Compound, Space group, System, Method, Remark, Result
amorphous phase of GeO2, -, "one H2O molecule, site of lowest insertion energy in one supercell, nearest atom of the unperturbed glass 1.74 Å from its center, tightest contact H–O 1.75 Å", PBE0-D3(BJ) on r2SCAN+rVV10 geometries, not checked against measurements; a learned potential made the glass, "E_sol (vs. free gas, < 0 if bound) -0.52 eV"
tantalum, Im-3m, "S interstitial, ground-state site, S–Ta coordination number 6, sulfur uptake from H2S with H2 evolution", RPBE on rescaled r2SCAN geometries, not checked against measurements, solution energy without ZPE correction 0.28 eV; solution energy with zero-point vibrational energy (ZPVE) evaluated at the r2SCAN level 0.23 eV
hafnium diboride, P6/mmm, "carbon trapped by the hafnium vacancy, C coordinated to 3 B, host B displaced off-site, vacancy formation energy included, C referenced to diamond and removed Hf to elemental Hf", r²SCAN, not checked against measurements, solution energy without ZPE correction 8.82 eV
interstitial Ge in amorphous Ru72B28, -, "starting positions at the largest voids, after relaxation, mean over sites", RPBE on r2SCAN geometries, not checked against measurements; a learned potential made the glass, heat of solution relative to bulk Ge 0.32 eV
added silver atom in amorphous SiO2 of normal density made by bond switching, -, "net charge 0, mean of per-cell minimum-energy sites", DD-PBE0 on r2SCAN geometries, not checked against measurements; the glass is a bond-switching model, E_sol vs. isolated Ag atom 0.11 eV
tantalum disilicide, P6_222, Cd interstitial, PBEsol on r2SCAN geometries, not checked against measurements; it pushes an atom of Si off its site, heat of solution of Cd from bulk cadmium 6.13 eV
interstitial Au in amorphous TaN, -, "starting positions at the largest voids, after relaxation, mean over sites", RPBE on r2SCAN geometries, "not checked against measurements; a learned potential made the glass; an estimate, as the glass settled further at some sites", heat of solution relative to bulk Au 1.01 eV
niobium nitride, P-6m2, "Ga atom occupying a N lattice site, chemical-potential range limited by precipitation of the pure elements or by vacancies forming spontaneously, without other compounds as competing phases", r²SCAN, not checked against measurements, "Ga impurity formation energy in the Nb-rich limit, referenced to bulk Ga 5.28 eV; Ga impurity formation energy in the N-rich limit, referenced to bulk Ga 7.93 eV"
iridium oxide, P4_2/mnm, "Sn atom occupying an O lattice site, chemical-potential range limited by precipitation of the pure elements or by vacancies forming spontaneously, without other compounds as competing phases", PBEsol on r2SCAN geometries, not checked against measurements, "Sn impurity formation energy in the Ir-rich limit, referenced to bulk Sn 5.31 eV; Sn impurity formation energy in the O-rich limit, referenced to bulk Sn 6.63 eV"
trinickel silicide, Pm-3m, Fe interstitial, optB86b-vdW on r2SCAN geometries, not checked against measurements; it pushes an atom of Ni off its site, heat of solution of Fe from bulk iron 3.86 eV
an extra Ni atom in amorphous SiOₓ with x = 1.5, -, "charge -1, Fermi level at mid-gap, mean over cells' lowest sites", HSE06 on r2SCAN geometries, not checked against measurements; the glass is a bond-switching model, E_sol vs. isolated Ni atom -0.76 eV
AuAl2, Fm-3m, Ge on Au's site, PBEsol on r2SCAN geometries, not checked against measurements, "defect formation energy of dissolved Ge, chemical potentials fixed by bulk Ge and bulk Au 1.41 eV"
interstitial Li in amorphous Ti35Al15N50, -, "starting positions at the largest voids, after relaxation, mean over sites", RPBE on r2SCAN geometries, not checked against measurements; a learned potential made the glass, heat of solution relative to bulk Li -0.42 eV
interstitial La in amorphous CaMgSi2O6, -, "defect charge +1, EF at mid-gap, mean over cells (lowest-energy site in each)", HSE06 on r2SCAN geometries, not checked against measurements; a learned potential made the glass, E_sol vs. isolated La atom -6.53 eV
amorphous phase of GeSe2, -, "one NH3 molecule, site of lowest insertion energy in one supercell, nearest atom of the unperturbed glass 3.22 Å from its center, tightest contact N–Ge 2.15 Å", rev-vdW-DF2 on r2SCAN+rVV10 geometries, not checked against measurements; a learned potential made the glass; bonds of the glass change, "E_sol (vs. free gas, < 0 if bound) -0.80 eV"
interstitial B in amorphous TiSi, -, "starting positions at the largest voids, after relaxation, mean over sites", PBEsol on r2SCAN geometries, not checked against measurements; a learned potential made the glass; the glass settled further at some sites, heat of solution relative to bulk B -0.05 eV
iridium monosilicide, Pnma, "Ru atom occupying a Si lattice site, chemical-potential range limited by precipitation of the pure elements or by vacancies forming spontaneously, without other compounds as competing phases", r²SCAN, not checked against measurements, "Ru impurity formation energy in the Ir-rich limit, referenced to bulk Ru 2.15 eV; Ru impurity formation energy in the Si-rich limit, referenced to bulk Ru 3.61 eV"
interstitial Ni in amorphous La2O3, -, "net charge 0, mean of per-cell minimum-energy sites", r²SCAN, not checked against measurements; a learned potential made the glass; charge or spin leaves the guest in some cells; the glass settled further in some cells, heat of solution relative to bulk Ni 1.07 eV; E_sol vs. isolated Ni atom -3.52 eV
interstitial Ta in amorphous Ni60Nb40, -, "starting positions at the largest voids, after relaxation, mean over sites", RPBE on r2SCAN geometries, not checked against measurements; a learned potential made the glass, heat of solution relative to bulk Ta 0.59 eV; solution energy at the easiest hop's saddle against bulk Ta 2.09 eV
Ti2AlC, P6_3/mmc, Rh atom occupying a Ti lattice site, PBEsol on r2SCAN geometries, not checked against measurements, "defect formation energy of dissolved Rh, chemical potentials fixed by bulk Rh and bulk Ti 1.29 eV"
tantalum hemicarbide, P-3m1, "B interstitial, energetically preferred site, relative to α-B (rhombohedral)", PBEsol on rescaled r2SCAN geometries, not checked against measurements, solution energy without ZPE correction -0.09 eV
interstitial Rh in amorphous HfAl2O5, -, "defect charge +1, EF at mid-gap, mean over cells (lowest-energy site in each)", r²SCAN, not checked against measurements; a learned potential made the glass; the glass settled further in some cells, heat of solution relative to bulk Rh 2.18 eV; E_sol vs. isolated Rh atom -3.23 eV
cobalt aluminide, Pm-3m, "argon trapped by the cobalt vacancy, Ar neighbors: 8 Al + 6 Co, incl. vacancy formation energy, μ(Ar) from Ar(g), μ(Co) from elemental Co", r²SCAN, "not checked against measurements; run without spin, though r2SCAN would give the crystal moments", solution energy without ZPE correction 9.84 eV; E_sol (with ZPE) 9.88 eV
tungsten carbide, P-6m2, "Re atom occupying a W lattice site, chemical-potential range limited by precipitation of the pure elements or by vacancies forming spontaneously, without other compounds as competing phases", RPBE on r2SCAN geometries, not checked against measurements, "Re impurity formation energy in the W-rich limit, referenced to bulk Re 0.14 eV; Re impurity formation energy in the C-rich limit, referenced to bulk Re -0.27 eV"